Simulation summary

Si(100)-(2×1), with one Cl on each dimer atom, etch step (*Si)2SiCl2 + F(g) → (*Si)SiCl2F + *Si• (F• breaking the Si-Si back bond; once the site has reacted with 1 Cl2), 1.18 nm² cell / r2SCAN+rVV10 (remark: this method missed its lab check on barriers; includes the strain of a crowded layer; no saddle was found; semilocal DFT tends to lower or remove radicals' barriers; the barrier from the intact adsorbed state is unknown; the path was followed in a higher electronic state) / activation barrier from the start of the path: 0.00 eV
β-Si3N4(0001) surface with 6.0 NH2/nm² and 6.0 NH/nm², reaction Si-N-H* + BCl3 → Si-N-BCl2* + HCl (next cycle's ligand exchange; following N-H* + SiCl4 → N-SiCl3* + HCl and then N-SiCl3* + NH3 → N-SiCl2(NH2)* + HCl and then N-SiCl2(NH2)* + NH3 → N-SiCl(NH2)2* + HCl and then N-SiCl(NH2)2* + NH3 → N-Si(NH2)3* + HCl; the grafted Si is bonded to one NH of the surface), 1.50 nm² cell / HSE06-D3(BJ)//r2SCAN+rVV10 with a ωB97M-V cluster correction (remark: r2SCAN+rVV10 missed its lab check on barriers) / energy barrier, largest rise from a minimum to a saddle point: 1.12 eV / transition-state energy relative to the separated reactants: -0.72 eV / reverse energy barrier, maximum climb from a local minimum to a saddle point: 0.24 eV / overall kinetic barrier (largest E_later − E_earlier over all pairs of states, counting desorption): 1.13 eV
H-terminated Ge(110) (one H per surface Ge atom), etch step (*Ge)(*GeH)2Ge(OH) + H2O(g) + NH3(g) → (*GeH)2Ge(OH)2 + *GeH + NH3(g) (H2O breaking the Ge-Ge back bond, with NH3 as the proton's relay), 1.36 nm² cell / RPBE//r2SCAN+rVV10 (remark: r2SCAN+rVV10 missed its lab check on barriers; a higher saddle may lie on the way; the saddle covers only a later part of the step) / activation energy E_a with respect to the adsorbed reactant state: 2.09 eV / transition-state energy relative to the separated reactants: 1.75 eV
α-cristobalite SiO2(101) with 4.9 single silanols per nm², reaction O-Mg(C5H5)* + O3 → O-Mg(C5H5O3)* (oxidant's insertion; following O-H* + MgCp2 → O-Mg(C5H5)* + CpH; the grafted Mg is bonded to one O and one OH of the surface), 1.63 nm² cell / r2SCAN+rVV10 (remark: not checked against measurements; a barrierless path may exist; a higher saddle may lie on the way; a spin crossing wasn't calculated; one determinant describes ozone poorly; other bonds change too; the saddle covers only part of the step; the saddle may be that of another motion) / E_a (relative to the path's starting point): 0.13 eV / transition-state energy relative to the separated reactants: -2.14 eV
otherwise passivated Si(001)-(2×1):H surface, reaction GeCl3* + H* → GeCl2* + HCl(g) (elimination from an adsorbed fragment; the group's Cl leaves with the other site's H) at neighbouring atoms of two dimers in one row (Ge-GeCl3 and Ge-H), 2.36 nm² cell / RPBE//r2SCAN+rVV10 (remark: not checked against measurements; its electronic state is in doubt) / activation energy: 1.86 eV
otherwise hydrogen-covered GaN(0001) surface, reaction N2H4(g) + C2H5* → N2H3* + C2H6(g) (exchange with a surface group; the molecule's H atom bonds to the surface group's C atom, and the rest of the molecule stays on the surface) at a surface Ga atom, H on three top atoms in four, a neighbouring Ga bears H, 1.05 nm² cell / HSE06-D3(BJ)//r2SCAN+rVV10 (remark: not checked against measurements; the barrier may be largely the molecule's release from another site) / energy barrier measured from the adsorbed state: 1.58 eV / transition-state energy relative to the separated reactants: -0.37 eV / reverse reaction barrier relative to the adsorbed product state: 0.30 eV
rutile SnO2(110), hydroxylated with 4.7 terminal OH/nm² and 4.7 bridging OH/nm², reaction O-H* + SnBr4 → O-SnBr3* + HBr (first ligand exchange), 1.29 nm² cell / r2SCAN+rVV10 (remark: this method missed its lab check on barriers; a lower path may exist; sensitive to the slab's thickness) / energy barrier measured from the adsorbed state: 1.21 eV / transition-state energy relative to the separated reactants: 0.55 eV / reverse reaction barrier relative to the adsorbed product state: 0.73 eV / overall kinetic barrier for reaction and desorption (largest cumulative climb between any state and a later one): 1.21 eV
hydroxylated (0001) surface of α-Al2O3 with a bridging OH density of 15.3 nm⁻², reaction O-H* + Mn(iPr-amd)2 → O-Mn(iPr-amd)* + HiPr-amd (first ligand exchange; iPr-amd = N,N'-diisopropylacetamidinato), 1.37 nm² cell / rev-vdW-DF2//r2SCAN+rVV10 (remark: r2SCAN+rVV10 missed its lab check on barriers; crowded by its periodic images) / energy barrier measured from the adsorbed state: 0.28 eV / transition-state energy relative to the separated reactants: -0.73 eV / reverse reaction barrier relative to the adsorbed product state: 0.06 eV